Formula & System & Method & Remark & Result \\
\hline
the reaction HCOOH* → HCO* + OH* on Ru(0001) precovered with 1.9 chd per nm² & 1.59 nm² cell, chd: 1,3-cyclohexadiene & optB88-vdW//rev-vdW-DF2 & the same calculation in rev-vdW-DF2 missed its lab check on clean surfaces' barriers; any barrier to entering the layer is left out & transition-state energy referenced to the vapor-phase reactant -0.63 eV \\
CH$_3$CH(CH$_3$)OH* dissociation to CH$_3$CH(CH$_3$)O* and H* on the PhEt-covered Mo(110) surface (1.7 PhEt/nm²) & 1.75 nm² cell, PhEt: ethylbenzene & rev-vdW-DF2 & this method missed its lab check on clean surfaces' barriers; the search may have missed a lower arrangement of the layer; any barrier to entering the layer is left out & transition-state energy referenced to the vapor-phase reactant -0.57 eV \\
reaction Rh(C2H4)2(acac)* → Rh(C2H4)2* + acac* on Rh(211) precovered with 11.2 H per nm² & 1.78 nm² cell, acac: acetylacetonate & RPBE//rev-vdW-DF2 & - & transition-state energy referenced to the vapor-phase reactant 1.15 eV; ΔΔE_TS (covered − clean, each vs. gas phase) 1.02 eV \\
splitting of surface-bound SiH$_2$Cl$_2$ into surface-bound SiH$_2$Cl and Cl on the Ni/Si-terminated (111) face of NiSi already carrying 8.6 CO adsorbates per square nanometer & A = 1.16 nm² & r2SCAN+rVV10//rev-vdW-DF2 & the same calculation in rev-vdW-DF2 missed its lab check on clean surfaces' barriers; the barrier may be too high, as the path starts above the reactants' lowest state; the layer rearranges into a higher form than its reference, and a lower one may exist & transition-state energy referenced to the vapor-phase reactant 2.64 eV \\
SiCl$_3$I* dissociation to SiCl$_3$* and I* on C54-phase TiSi$_2$(131) with mixed Si/Ti termination (indexed with a < b < c) & - & rev-vdW-DF2 & this method missed its lab check; it probably has a faster way to split & transition-state energy referenced to the vapor-phase reactant -2.10 eV \\
HCOOH* decomposition to HCOO* and H* on the (111) face of iridium carrying 1.9 acetylacetonate groups per square nanometer & 1.61 nm² cell, acac: acetylacetonate & optB88-vdW//rev-vdW-DF2 & the same calculation in rev-vdW-DF2 missed its lab check on clean surfaces' barriers; any barrier to entering the layer is left out & transition-state energy referenced to the vapor-phase reactant -0.47 eV \\
reaction Si$_2$Cl$_6$* → 2 SiCl$_3$* on Si-terminated NbSi$_2$(10$\bar{1}$2) precovered with 16.9 Nb per nm² & A = 1.53 nm² & optB88-vdW//rev-vdW-DF2 & the same calculation in rev-vdW-DF2 missed its lab check on clean surfaces' barriers; the surface itself rearranges; the layer rearranges into a lower form than its reference; the layer is metastable; only an estimate, as no saddle converged; a reactant or product has no intact minimum & transition-state energy referenced to the vapor-phase reactant -2.16 eV \\
the reaction AlH(CH3)2* → AlH(CH3)* + CH3* on Al/Co-terminated CoAl(110) precovered with 6.6 CH3 per nm² & 0.91 nm² cell & RPBE//rev-vdW-DF2 & the saddle has no imaginary mode on a rigid slab; the layer rearranges into a higher form than its reference, and a lower one may exist & transition-state energy referenced to the vapor-phase reactant 0.79 eV \\
the reaction SiHCl3* → SiCl3* + H* on Co/Si-terminated CoSi(100) precovered with 20.5 Co per nm² & 1.17 nm² cell & rev-vdW-DF2 & this method missed its lab check on clean surfaces' barriers; the path may rise further; only an estimate, as no saddle converged; further bonds break past the saddle & transition-state energy referenced to the vapor-phase reactant -0.36 eV \\
bond scission Si$_2$H$_6$* → SiH$_3$SiH$_2$* + H* on Ru/Si-terminated CsCl-structure RuSi(110) bearing 6.2 coadsorbed CO per nm² & A = 0.97 nm² & optB88-vdW//rev-vdW-DF2 & the same calculation in rev-vdW-DF2 missed its lab check on clean surfaces' barriers; the saddle has no imaginary mode on a rigid slab; any barrier to entering the layer is left out; the top lies below the separated reactants or products & transition-state energy referenced to the vapor-phase reactant -0.50 eV \\
surface reaction Si$_3$H$_8$_ad → SiH$_3$SiH$_2$SiH$_2$_ad + H_ad on Si-terminated Mo$_3$Si(110) in the presence of 14.8 coadsorbed F per nm² & A = 1.35 nm² & r2SCAN+rVV10//rev-vdW-DF2 & the same calculation in rev-vdW-DF2 missed its lab check on clean surfaces' barriers; the layer has a lower arrangement that the search missed; the surface itself rearranges; counts from the reactant's rearranged layer; the top may be too high, as its layer is in a higher form than the reactant's; may include a further rebuilding of the surface; any barrier to entering the layer is left out & transition-state energy referenced to the vapor-phase reactant -0.02 eV \\
reaction Sc(Me-amd)Cp2* → Sc(cyclo[CCHCHCHCH])(Me-amd)(Cp)* + H* on Al/Sc-terminated Al3Sc(111) precovered with 2.5 CH3CH(CH2)CH3 per nm² & 2.03 nm² cell, Me-amd: N,N'-dimethylacetamidinate & optB88-vdW//rev-vdW-DF2 & the same calculation in rev-vdW-DF2 missed its lab check on clean surfaces' barriers; any barrier to entering the layer is left out & transition-state energy referenced to the vapor-phase reactant -0.27 eV \\
the reaction Ru(chd)(CO)3* → Ru(chd)(CO)2* + CO* on Al-terminated RuAl(100) precovered with 1.2 chd per nm² & 1.61 nm² cell, chd: 1,3-cyclohexadiene & optB88-vdW//rev-vdW-DF2 & the same calculation in rev-vdW-DF2 missed its lab check on clean surfaces' barriers; the saddle has no imaginary mode on a rigid slab; any barrier to entering the layer is left out; DFT didn't follow the whole path & transition-state energy referenced to the vapor-phase reactant -0.61 eV \\